DFT results

Formula; Space group; Case; Method; Result
Li4Ni3O16Sn5; P1; -; DFT-HSE06; computed band gap 1.96 eV
Ag2BaS4Sn; I222; -; a fit to the RPA's screening (on r2SCAN's bands); inverse range of the screening 1.26 Å⁻¹
N2OSr3Zn; P4/mmm; (110)-oriented surface; DFT-r2SCAN; surface energy 0.56 J/m²
CaBi2O6; P-31m; (10-12) surface; DFT-r2SCAN; surface energy 0.94 J/m²
HoNiSb2; P4/nmm; -; DFT-PBEsol; formation energy -0.72 eV per atom
EuMoO4; I4_1/a; -; DFT-r2SCAN; "elongation of the equilibrium shape 1; flatness of the equilibrium shape 1.21; share of the equilibrium shape on its main form of face 48 %; mean surface energy of the equilibrium shape 0.69 J/m²; formation energy of a 5 nm particle -2.693 eV per atom; sphericity of the equilibrium shape 0.93"
orthorhombic CrO4V; Cmcm; -; r2SCAN+U; net magnetic moment 0.00 μB per atom
Nb5GaC2; Immm; (103) surface; DFT-r2SCAN; surface energy 2.23 J/m²
CuBeGaSe3; Cm; neutral Cu vacancy; DFT-r2SCAN; change of the net moment by a vacancy 0.00 μB
pyrochlore Ir2O7Y2; -; -; DFT-r2SCAN; "shear modulus 94 GPa; Young's modulus 247 GPa"
double perovskite Ca3O6Te; -; (11-3)-oriented surface; DFT-r2SCAN; surface energy 1.34 J/m²
Be2CuGaS4; I-4; -; DFT-HSE06; "computed least direct gap 3.40 eV; computed band gap with spin-orbit coupling 3.40 eV"